Computed values

Within LAK on r2SCAN geometries, a Ga atom (bonded to 5 O; to 4 O without the defect; 3.36 Å from the defect) at an O vacancy (charge +2; the missing O was bonded to 3 Ga; nearest metals Ga at 2.0 Å, Ga at 2.1 Å, Ga at 2.7 Å, Ga at 3.0 Å and Ga at 3.0 Å) in glassy Ga2O3 (remark: such values missed their lab check; a learned potential made the glass) is found to have a ⁷¹Ga quadrupole coupling constant (C_Q) of 9.6 MHz.
thermal atomic layer deposition of IrSi from sequential Ir(CH2CHCH2)3 and SiH2I2 pulses on the silicon-terminated IrSi(011) surface (lattice parameters b < a < c) (doses: 10 Pa for 2 s then 100 Pa for 10 s, with 5 s purges) was studied in a mean-field microkinetic model on r2SCAN+rVV10//rev-vdW-DF2 (worse than guessing on published processes) (remark: this model missed its lab check; growth from the precursor alone may be false; the model has no sink for the precursor's carbon, so any that stays limits growth; some by-products' volatility is assumed; unlimited, CVD-like growth from an endless supply of gas, off the film's composition, with solid C favoured), where its net Ir GPC at 300 °C equals 3.8 atoms/nm², its net Si GPC at 300 °C equals 6.3 atoms/nm², its net Ir GPC at 400 °C equals 52 atoms/nm² and its net Si GPC at 400 °C equals 86 atoms/nm².
gaseous AlMe3(SMe2) (name: (dimethyl sulfide)trimethylaluminium) was studied in binary-encounter-Bethe (BEB) theory on Hartree-Fock orbitals with an ωB97M-V threshold (remark: not checked against measurements), where its total electron-impact ionization cross section at 70 eV equals 21.9 Å², its total electron-impact ionization cross section at 100 eV equals 20.9 Å², its total electron-impact ionization cross section at 200 eV equals 16.1 Å², its total electron-impact ionization cross section at 500 eV equals 9.20 Å² and its total electron-impact ionization cross section at 1000 eV equals 5.52 Å².
Within transition-state theory on RPBE//r2SCAN+rVV10, the reaction O-Si(nPr)Cl2* + H2O → O-SiCl2(OH)* + C3H8 (co-reactant's ligand exchange; following O-H* + Si(nPr)Cl3 → O-Si(nPr)Cl2* + HCl; the grafted Si is bonded to one O of the surface) on hydroxylated (101) surface of α-cristobalite SiO2, 4.9 OH nm⁻², all single silanols (1.63 nm² surface cell) (remark: r2SCAN+rVV10 missed its lab check on barriers; a higher saddle may lie on the way) is found to have a log₁₀ of the rate of crossing the barrier from the gas, per free site, in s⁻¹, at p = 1 Torr and T = 100 °C of -26.2, a log₁₀ of the rate of crossing the barrier from the gas, per free site, in s⁻¹, at p = 1 Torr and T = 200 °C of -20.4, a log₁₀ of the rate of crossing the barrier from the gas, per free site, in s⁻¹, at p = 1 Torr and T = 300 °C of -16.7, a log₁₀ of the rate of crossing the barrier from the gas, per free site, in s⁻¹, at p = 1 Torr and T = 400 °C of -14.0, a lg(k/s⁻¹), adsorbed state → TS, at 100 °C of -20.8 and a lg(k/s⁻¹), adsorbed state → TS, at 200 °C of -14.0.
Within RPBE-D3//r2SCAN+rVV10, WF6/α-Al2O3(0001) (clean surface) (undissociated, 0.73 molecules/nm²) (remark: not checked against measurements; partly dissociated, with a bond stretched by over 18%; at best metastable, as a reacted form is lower in r2SCAN+rVV10; a bond of the surface opens) is found to have an adsorption energy (negative if bound) of -1.67 eV.
Within BEEF-vdW on rescaled rev-vdW-DF2 geometries, S diffusion into the Al-terminated θ-CuAl2(001) surface (1.4 S atoms/nm², from its most stable site on the surface to that 2.15 to 5 Å deep) (remark: not checked against measurements) is found to have an overall energy barrier without zero-point correction of 3.67 eV.
The reaction OH* + BuCCH → C6H9* + H2O (BuCCH = 1-hexyne) on a-HfO2 slab with 6.7 surface OH per nm² (cell footprint 1.19 nm², gas pressure set to 10 Pa) was studied in transition-state theory on r2SCAN+rVV10 (remark: this method missed its lab check on sticking probabilities; one patch of a glass that a learned potential made), where its base-10 logarithm of the per-site net rate in s⁻¹ at 150 °C, assuming no competing reactions equals -4.3, its base-10 logarithm of the per-site net rate in s⁻¹ at 250 °C, assuming no competing reactions equals -2.9, its base-10 logarithm of the per-site net rate in s⁻¹ at 350 °C, assuming no competing reactions equals -2.0 and its base-10 logarithm of the per-site net rate in s⁻¹ at 450 °C, assuming no competing reactions equals -1.4.
Within r²SCAN, a Zn atom (bonded to 4 O; 3.84 Å from the defect) at interstitial H (charge -1; as a hydroxyl; nearest metals Ga at 2.6 Å, In at 2.9 Å, In at 3.0 Å, Ga at 3.8 Å and Zn at 3.8 Å) in low-density a-InGaZnO4 (ρ = 4.75 g/cm³) (remark: not checked against measurements; a learned potential made the glass; metals trap two of the electrons, and in HSE06 such forms are almost never as stable as charge +1; without the cell's charged background, about 0.2 eV higher per unit of positive charge; with the core hole its sign may differ) is found to have a Zn 1s binding energy shift in the initial-state approximation, relative to the Zn mean in the pristine film of -0.24 eV and an initial-state Zn 1s core-level shift (CLS) from the same atom's binding energy in the pristine structure of -0.09 eV.
Within HSE06, wurtzite-structure AlN containing 4.17 at.% indium and 4.17 at.% gadolinium relative to total cations (fully relaxed, single Al44In2Gd2N48 SQS) is found to have a static dielectric tensor component ε11 = ε22 at constant strain (3 ∥ c) of 8.25 and a static dielectric tensor component ε33 at fixed strain of 9.80.
The reaction Si-O + NH3 → Si-NH2 + H-O of one molecule with one Si-O bond in FSG (SiOF) with 7 at.% F (modeled as Si36F8O68) (host alone without the guest molecule, one representative 1.62 Å bond in a 150° Si–O–Si linkage, with 4 O ligands on the Si to be attacked and 2 Si on the leaving O) was studied in r2SCAN+rVV10 (remark: the glass is a bond-switching model), where its Bader atomic charge Q of the attacked silicon centre equals 3.28 e and its atoms-in-molecules (AIM) net charge of the leaving oxygen equals -1.64 e.
Within rev-vdW-DF2, the transition state for diffusion of C into the Al/Sc-terminated Al3Sc(111) surface (1.1 C atoms/nm², between its most stable site on the surface and that up to 2.15 Å deep) is found to have a C height above the topmost atoms of the clean surface of -0.58 Å, a distance between C and the closest Al atom of 1.92 Å, a distance between C and the closest Sc atom of 2.19 Å and an AIM atomic charge q_C of -2.36 e.
I in place of one Rh atom 0.7 Å below the stepped Rh(211) surface (I relaxes off the site) was studied in BEEF-vdW on rescaled rev-vdW-DF2 geometries (remark: the same calculation in rev-vdW-DF2 missed its lab check on pure metals; metastable, as the impurity lies lower away from the site), where its ΔE for host + HI(g) → host with I replacing one Rh + ½ H2(g) + Rh(s) equals -1.04 eV and its E_segr from a like site at 4.5 Å depth to this site (negative if exothermic) equals -3.41 eV.
a Si dangling bond (backed by two Si and one O) near the interface of SiO2 on Si(001) (1.2 Å into the Si from interface 1, total charge 0, reaction: Si• + HF → Si-F + H) was studied in r2SCAN + transition-state theory with a kT/h prefactor (remark: one path at one site in one model; the released atom ends up bonded, not free; more than one step, with one saddle converged; not checked against measurements), where its order of magnitude, log10(k/s⁻¹), of the forward rate with zero-point vibrational energy correction at 125 °C equals 4.5, its order of magnitude, log10(k/s⁻¹), of the forward rate with zero-point vibrational energy correction at 400 °C equals 8.2, its decadic logarithm of the ZPVE-corrected rate constant of the reverse reaction in s⁻¹ at 125 °C equals -10.3 and its decadic logarithm of the ZPVE-corrected rate constant of the reverse reaction in s⁻¹ at 400 °C equals -0.6.
Within r2SCAN+rVV10, t-Hf0.5Zr0.5O2 (space group P42/nmc) co-doped with 3.12% La and 3.12% Sc on cation sites plus 1.56% compensating V_O per O site (fully relaxed, single Hf15Zr15LaScO63 SQS) (remark: this method missed its lab check; the tetragonal cell is distorted, and is tetragonal only on average) is found to have a tr(ε^S)/3 (static, relative) of 35.8, a smallest principal static relative permittivity, strain-clamped of 20.5, an intermediate principal static dielectric constant (strain-clamped) of 39.9 and a largest principal static dielectric constant at fixed strain of 47.0.
Within ωB97X-D3(BJ), gaseous WOS2 (name: oxodisulfidotungsten) is found to have a ZPVE of 0.176 eV.
Within PBE0-D3(BJ)//ωB97X-D3(BJ), dissociative ionization of gas-phase GeOF2 by electron impact to give GeF2⁺ + O + 2e⁻ (remark: not checked against measurements) is found to have a thermochemical threshold Eth(0 K) of 14.23 eV.
a neutral K atom interacting with a neutral Pd atom in vacuum (head-on impact, CM-frame energies, lowest electronic state obtained) was studied in scalar-relativistic CCSD(T) (remark: not checked against measurements), where its distance of closest approach at 1000 eV equals 0.580 Å and its distance of closest approach at 3000 eV equals 0.3955 Å.
Within harmonic transition-state theory on r2SCAN+rVV10//rev-vdW-DF2, *CO2 → *CO + *O on NbSi2(10-12) (Si-terminated) (remark: the same calculation in rev-vdW-DF2 missed its lab check on barriers; the surface itself rearranges) is found to have a log10 of the forward rate coefficient in s⁻¹ at 200 °C of 11.3, a log10 of the forward rate coefficient in s⁻¹ at 300 °C of 11.6, a log10 of the forward rate coefficient in s⁻¹ at 400 °C of 11.7 and a log₁₀(k_−1/s⁻¹), reverse step, per site with θ = 1 for each reacting adsorbate, T = 300 °C of -2.6.
Within r2SCAN ΔSCF on r2SCAN+rVV10 geometries, an N atom (bonded to 2 C and Al, and to Si of the surface; one of 2 alike) of intact adsorbed Al(NMe2)3 on bare Si(100), with buckled dimers (p(2×2)) (coverage 0.85 per nm²) (remark: not checked against measurements) is found to have a N 1s binding energy shift relative to N bonded to 2 C and Al in gas-phase Al(NMe2)3 of 1.24 eV, an initial-state part of the N 1s shift (relative to N bonded to 2 C and Al in gaseous Al(NMe2)3) of 3.33 eV and a final-state (screening) part of the N 1s shift (relative to N bonded to 2 C and Al in gaseous Al(NMe2)3) of -2.09 eV.
Within GGA-PBEsol, a Cu_In center in c-In2O3 (indium site of point symmetry S6, charge-neutral, total spin moment 2 μB per defect) is found to have an on-site force constant of Cu along the softest direction of 10.0 eV/Å², an on-site force constant of Cu along the intermediate principal axis of 13.0 eV/Å² and an on-site force constant of Cu along the stiffest direction of 13.0 eV/Å².
An N atom (in C6H18N3Si; bonded to 2 C and Si; N-C 1.44 to 1.45 Å, N-Si 1.74 Å) of reacted SiH(NMe2)3 (split into C6H18N3Si (on Ru) and H (on Ru)) on bare RuAl(110) (coverage 1.00 per nm²) was studied in RPBE ΔSCF on r2SCAN+rVV10 geometries (remark: not checked against measurements; other products may be lower), where its ΔBE(N 1s) vs. N bonded to 2 C and Si in SiH(NMe2)3(g) (adsorbate-free surface work function added) equals -0.93 eV.
Within LAK with a full core hole on r2SCAN geometries, an O atom (neighbours Ga at 1.84 Å (which has 4 O), Zn at 1.92 Å (4 O), In at 2.17 Å (6 O), In at 2.59 Å (5 O); 2.63 Å from the defect) at an O vacancy (charge 0; the missing O was bonded to 2 In and 1 Ga; nearest metals In at 1.6 Å, In at 1.8 Å, In at 2.7 Å, Ga at 2.8 Å and Ga at 3.4 Å) in amorphous mixed oxide of indium, gallium and zinc in the atomic proportions 2:1:1 (1 eV smearing, energy calibration from the experimental ZnO peak position) (remark: not checked against measurements; a learned potential made the glass) is found to have an O K-edge XAS peak cross-section (1st of 3 peaks) of 0.94 Mb, an O K-edge absorption cross section at the 2nd of 3 peaks of 1.01 Mb and an O K-edge XANES intensity at the top of peak 3 of 3 (as a cross section) of 0.48 Mb.
non-polar orthorhombic Hf0.5Zr0.5O2 (space group Pbcn) co-doped with 12.5 cat.% Ga and 12.5 cat.% Ta (fully relaxed, single Hf12Zr12Ga4Ta4O64 SQS) was studied in r2SCAN+rVV10, where its effective coordination number of Ga equals 5.6, its mean bond length at Ga sites equals 2.003 Å, its effective coordination number of Hf equals 5.7, its mean bond length at Hf sites equals 2.074 Å, its effective coordination number of Zr equals 5.7 and its mean bond length at Zr sites equals 2.088 Å.
An In_Al center in B3 AlSb (neutral charge state) was studied in HSE06 (partly with r2SCAN force constants) + T-matrix and Boltzmann transport (remark: the same calculation in r2SCAN missed its lab check), where its number density of defects degrading the 300 K lattice thermal conductivity by 10% equals 5.8e+18 cm^-3 and its number density of defects degrading the 300 K lattice thermal conductivity by 50% equals 9.7e+19 cm^-3.
rhombohedral La2TeI2 in R-3m (r2SCAN-relaxed structure) was studied in LAK (remark: without dispersion, so weakly bound layers or chains may lie too far apart), where its average Fermi velocity equals 4.79 ×10⁵ m/s.
Within BEEF-vdW on rescaled rev-vdW-DF2 geometries, one Ga atom replacing one Si atom 1.4 Å under the Si-terminated (111) face of NiSi2 (remark: the same calculation in rev-vdW-DF2 missed its lab check on pure metals) is found to have a formation energy of substitutional Ga at the Si site relative to GaH3(g) − 3/2 H2(g) and Si(s) of -1.30 eV and an E_segr from a like site at 4.6 Å depth to this site (negative if exothermic) of 0.26 eV.
Within r²SCAN, the Σ3 (22-1)/(001)[1-10] asymmetric tilt grain boundary in diamond-cubic Ge (remark: from thin grains and few k-points, so it can be tenths of an eV off; the two grains' band edges are offset, which narrows the gap) is found to have a highest occupied eigenvalue relative to the bulk VBM of -0.07 eV and a lowest unoccupied level relative to the bulk conduction band minimum of -0.31 eV.
Within r²SCAN, interstitial hydrogen in amorphous indium gallium zinc oxide (In:Ga:Zn = 5:1:6) (in charge state +1, bonded as H–O(Zn)3 with O–Zn distances 1.99, 2.00, 2.08 Å, next O 1.58 Å from H) (remark: a learned potential made the glass; this method's wavenumbers just missed their lab check) is found to have a harmonic O-H stretching frequency of 2819 cm-1, a bond length d(O-H) of 1.010 Å and a QTAIM charge of H of 0.62 e.
the Ir2Si-terminated MnP-type IrSi(101) / 7 atomic planes of Ta-terminated rock-salt TaN(111) / Ir2Si-terminated MnP-type IrSi(101) junction (listed from the bottom up, matched at 4:12:4 surface cells, strained by up to 3.1%, each crystal's close-packed rows turned from the last one's by 13° then 13°, the two leads aligned) was studied in r2SCAN + Landauer transport (remark: this method missed its lab check on sharp joins of pure metals; an idealized interface; a layer is distorted or partly rebuilt; a lower structure may exist), where its RA product equals 8.98 fΩ m², its R̄ equals 66.6 % and its ballistic Landauer conductance per unit area equals 0.07422 ×10¹⁵ S/m².
Within HSE06, a Pt_Al center in wurtzite AlN (charge state -3, Pt relaxed off-center) is found to have an on-site force constant of Pt along the softest direction of 4.5 eV/Å², an on-site force constant of Pt along the intermediate principal axis of 10.4 eV/Å² and an on-site force constant of Pt along the stiffest direction of 18.3 eV/Å².
Within PBE0-D3(BJ)//ωB97X-D3(BJ), the process AsFCl(g) + e⁻ → AsF(g) + Cl⁺(g) + 2e⁻ (remark: not checked against measurements) is found to have a thermochemical threshold Eth(0 K) of 16.32 eV.
Within RPBE on rescaled r2SCAN geometries, a freestanding 0.18 nm thick membrane with (010) surface orientation, made of orthorhombic Ni2Si in Pnma (1 monolayer, 300 K, transport along [100]) (remark: not checked against measurements) is found to have a ballistic conductance per unit width of 2.68 G₀/nm, a ballistic conductance per unit cross-sectional area of 1.10 ×10¹⁵ S/m², a (G_bal/A)/(G_bal/A)_bulk of 1.67, a relative conductivity σ/σ_bulk (constant-τ approximation, same τ for both) of 2.06 and a majority-spin fraction of the ballistic conductance of 65 %.